Compound  Symmetry  System  Theory  Remark  Result
amorphous indium gallium zinc oxide with an atomic ratio of In:Ga:Zn = 2:1:1  -  In atom (bonded to 5 O; to 6 O without the defect; 3.23 Å from the defect) at an O vacancy holding two H (charge 0; as two H on metals; the missing O was bonded to 3 In; nearest metals In at 1.9 Å, In at 2.1 Å, In at 2.3 Å, In at 3.1 Å and Ga at 3.4 Å)  r2SCAN meta-GGA  not checked against measurements; a learned potential made the glass; with the core hole its sign may differ  In 1s BE shift (initial state only) vs. mean In BE of the defect-free film -0.23 eV; change in the atom's initial-state In 1s binding energy on introducing the defect 0.05 eV
amorphous Si3N4 with 4.3 NH2 and 4.3 NH per nm²  -  band of the symmetric N-C stretch of CH3 bonded to N (mixed with the rock of CH3 bonded to N; the higher in wavenumber of 2 such; 2 modes per cell) at the reacting site after the step N-H* + Hf(NMe2)4 → N-Hf(NMe2)3* + HNMe2, 1.2 nm² cell  DFT (PBEsol)  such values missed their lab check in r2SCAN+rVV10; one small patch, and a learned potential made the glass; the product may have lower forms  intensity-weighted centroid of the harmonic frequencies 967 cm-1
NH3* → NH2* + H* on Ru(0001) already carrying 9.8 × 10¹⁴ CO/cm²  -  1.02 nm² cell  rev-vdW-DF2  -  r(N···H) of the scissile bond in the transition structure 1.63 angstrom; modulus of the imaginary harmonic frequency of the transition structure on a rigid slab 1053 cm-1; Q_ads^TS (Bader, net) -0.12 e; zero-point energy correction to the forward activation energy -0.26 eV
hydroxylated (-111) surface of monoclinic HfO2, bearing 2.3 terminal and 2.3 bridging OH groups per square nanometre  -  reaction O-GaEt2* + H2O → O-GaEt(OH)* + C2H6 (co-reactant's ligand exchange; following O-H* + GaEt3 → O-GaEt2* + C2H6; the grafted Ga is bonded to one O and one OH of the surface), 1.31 nm² cell  rev-vdW-DF2//r2SCAN+rVV10  r2SCAN+rVV10 missed its lab check on barriers; a higher saddle may lie on the way; the barrier may be largely the molecule's release from another site; the saddle covers only a later part of the step  barrier height referenced to the adsorbed state 1.25 eV; saddle-point energy relative to the separated reactants 0.00 eV
F-doped 2H-WS2 (P63/mmc, 6.25% of S sites substituted, 2.3×10²¹ cm⁻³)  -  bulk layered crystal, periodic array of neutral dopants, at the undoped r2SCAN+rVV10 lattice, site symmetry m, no spin-orbit coupling  TASK on r2SCAN+rVV10 geometries  not checked against measurements; another form is close in energy, and other methods may prefer it; the conduction band edge is ill-defined  doping-induced conduction band edge shift ΔEc for the lowest split level (majority spin) -0.226 eV; share of spectral weight held by the lowest level resulting from the splitting of the majority-spin CBM 21 %; energy change from undoped to doped crystal for the second-lowest majority-spin sublevel of the conduction band minimum -0.033 eV; spectral weight of the second-lowest level into which the conduction band edge splits, majority spin 16 %; shift upon doping of the third-lowest split CB-edge level, spin-majority 0.049 eV; w3 of the split conduction band minimum (majority spin) 23 %
[Hf(C2O4)3(H2O)2]2− in water  -  square antiprismatic, singlet, ligand bound by 6 carboxyl O; ligand, in any protonation state: oxalate  ωB97M-V/SMD//B3LYP-D4 with no outer waters  -  smallest Wiberg index between hafnium and a coordinated carboxyl oxygen 0.43; maximum Hf–O(carboxyl) Wiberg bond index (WBI) 0.48; smallest Hf–O(water) Wiberg bond index (WBI) 0.32; highest Wiberg bond index (WBI) between Hf and a coordinated water molecule 0.34
amorphous indium gallium zinc oxide with an atomic ratio of In:Ga:Zn = 3:1:1  -  In atom (with a share of the trapped electrons; neighbours O at 2.17, 2.28, 2.36, 2.36 and 2.37 Å; nearest metal In at 2.85 Å; 2.47 Å from the defect) at interstitial H (charge -1; as a hydroxyl; nearest metals Zn at 2.3 Å, In at 2.5 Å, Zn at 2.5 Å, In at 2.7 Å and In at 3.0 Å)  r2SCAN meta-GGA  a learned potential made the glass; metals trap two of the electrons, and in HSE06 such forms are almost never as stable as charge +1  change in atomic-sphere s occupancy Δns (same atom, with the defect minus without) 0.08
α-Al2O3 with a hydroxylated (1-102) facet carrying terminal OH at 4.1 nm⁻² and bridged OH at 4.1 nm⁻²  -  S atom (bonded to H and C, and to Al of the surface; accepting an H bond from O, donating an H bond to O) of intact adsorbed EtSH, coverage 0.82 per nm²  r2SCAN ΔSCF on r2SCAN+rVV10 geometries  its lab check passed, but had no case like this; at best metastable, as a reacted form is lower  S 2p3/2 core-level binding energy (CLBE, from the surface's pre-adsorption vacuum level, aligned to one measured peak) 167.80 eV
isolated Al(ads) on biaxially strained Au(111) (ε = −1.5%, compressive)  -  -  transition-state theory on r2SCAN+rVV10  not checked against measurements  rate constant k_hop(25 °C) per path, easiest direction 5.1e+10 s⁻¹; rate constant k_hop(100 °C) per path, easiest direction 1.2e+11 s⁻¹
amorphous oxide of In and Ga in the atomic ratio 2:1  -  O atom (bonded to 3 In and 1 Ga; to 2 In and 1 Ga without the defect; 2.89 Å from the defect) at an O vacancy (charge 0; the missing O was bonded to 4 In; nearest metals In at 1.7 Å, In at 1.9 Å, In at 2.3 Å, In at 2.4 Å and Ga at 3.5 Å)  r2SCAN meta-GGA  such values missed their lab check; a learned potential made the glass; it may ionize in a larger cell  ¹⁷O quadrupolar coupling constant C_Q 2.57 MHz; asymmetry parameter of the nuclear quadrupole interaction 0.17
hafnon (hafnium(IV) silicate)  -  interstitial argon atom (Ar_i)  G0W0 from r2SCAN + r2SCAN relaxation energies  the carriers may be the host's own; a lower state may be missing; the host's gap may be too narrow; the carriers probably lie mostly on the host's atoms; not converged with the cell's size; not checked against measurements  E(0/-2) - E_VBM 6.49 eV
diamond-cubic Ge  Fd-3m  Cd on Ge's site, at the measured lattice, charge -1, spin 1/2, about Cs symmetry, nucleus: Ge with 3 Ge at 2.42 to 2.43 Å and 1 Cd at 2.51 Å, 4.15 Å from the atom with the most spin  HSE06 hybrid DFT  probably depends on the cell's size; sensitive to the k-mesh  net unpaired spin inside the atomic Voronoi polyhedron 0.004 electrons; s-orbital spin population in the atom's PAW sphere -0.001 electrons; l = 1 component of the spin population in the atom's PAW sphere 0.001 electrons; d-orbital spin population in the atom's PAW sphere 0.002 electrons